Calculated properties

hybrid DFT (HSE06) predicts that the (11-20) face of AlGeP (space group P3m1) (film 7.8 angstroms in thickness) (remark: doubtful: it includes the strain energy of another functional's geometry) has a surface energy of 1.03 J/m². PET-OMat-S (machine-learned potential) gives the (110) face of Ge3Te4 (space group C2/m) (film 11.4 angstroms in thickness) a surface energy of 0.11 J/m². SCAN+rVV10 gives the (100) face of SnCdNaKS4 (space group I-4) (film 7.0 angstroms in thickness) (remark: doubtful: it includes the strain energy of another functional's geometry) a surface energy of 0.40 J/m². r2SCAN+SOC predicts that the (010) face of PtRhGe2 (space group Pmn21) (film 16.6 angstroms in thickness) (remark: doubtful: it includes the strain energy of another functional's geometry) has a surface energy of 2.03 J/m². DFT (r2SCAN) predicts that the (101) surface of Nb2Pd (space group I4/mcm) (6.0 Å film) has a surface energy of 2.16 J/m². DFT (PBEsol) gives the (010) face of NiCaBa (space group P21/m) (film 4.2 angstroms in thickness) a surface energy of 0.58 J/m². MACE-MPA-0+D3(BJ) (machine-learned potential) gives the (100) face of GaCuSr2O3S (space group P4/nmm) (film 3.8 angstroms in thickness) a surface energy of 1.04 J/m². DFT (r2SCAN) gives the (010) surface of YScMn2CSi2 (space group Cm) (7.4 Å film) a surface energy of 1.98 J/m². HISS predicts that the (110) surface of Rb4Hg2O (space group C2/m) (4.1 Å film) (remark: doubtful: it includes the strain energy of another functional's geometry) has a surface energy of 0.19 J/m². HISS gives the (11-20) surface of Hg3Zn2Te5 (space group R3m) (9.0 Å film) (remark: doubtful: it includes the strain energy of another functional's geometry) a surface energy of 0.19 J/m². hybrid DFT (HSE06) gives the (11-20) face of BiSnAuNi (space group P3m1) (film 6.3 angstroms in thickness) (remark: doubtful: it includes the strain energy of another functional's geometry) a surface energy of 0.78 J/m². LAK gives the (010) face of Pb3S2Te (space group C2/c) (film 13.0 angstroms in thickness) (remark: doubtful: it includes the strain energy of another functional's geometry) a surface energy of 0.17 J/m². r2SCAN+SOC predicts that the (001) face of AlAu2 (space group Pnma) (film 13.3 angstroms in thickness) (remark: doubtful: it includes the strain energy of another functional's geometry) has a surface energy of 1.22 J/m². DFT (r2SCAN) gives the (10-11) face of NiCo (space group P-3m1) (film 4.1 angstroms in thickness) a surface energy of 2.80 J/m². BEEF-vdW gives the (11-20) face of HgSbAs (space group P3m1) (film 15.8 angstroms in thickness) (remark: doubtful: it includes the strain energy of another functional's geometry) a surface energy of 0.22 J/m². DFT-LDA gives the (010) face of PdCrAs (space group Pnma) (film 7.5 angstroms in thickness) (remark: doubtful: it includes the strain energy of another functional's geometry) a surface energy of 1.56 J/m². DFT (PBEsol) predicts that the (11-20) face of PdPt2Ge4 (space group R-3m) (film 9.9 angstroms in thickness) has a surface energy of 1.08 J/m². hybrid DFT (HSE06) predicts that the (110) face of Al3CuAg (space group I4mm) (film 11.9 angstroms in thickness) (remark: doubtful: it includes the strain energy of another functional's geometry) has a surface energy of 1.09 J/m². rigid-ion Morse (force field) gives the (11-20) surface of Ca2MgO3 (space group P-3m1) (9.7 Å film) a surface energy of 1.40 J/m². SevenNet-0 (machine-learned potential) predicts that the (100) face of ZnPd7Sb2As2 (space group I4/mmm) (film 8.0 angstroms in thickness) has a surface energy of 0.76 J/m². WC gives the (110) face of NaO (space group Cmce) (film 10.7 angstroms in thickness) (remark: doubtful: it includes the strain energy of another functional's geometry) a surface energy of 0.54 J/m². hybrid DFT (HSE06) gives the (11-20) surface of Mg4Pt2InAl (space group P-6m2) (9.0 Å film) (remark: doubtful: it includes the strain energy of another functional's geometry) a surface energy of 1.07 J/m². hybrid DFT (HSE06) predicts that the (010) face of YS2 (space group C2/m) (film 8.5 angstroms in thickness) has a surface energy of 0.70 J/m². DFT (r2SCAN) gives the (10-10) face of NiCsI3 (space group P63/mmc) (film 20.5 angstroms in thickness) (remark: not the ground state) a surface energy of 0.10 J/m².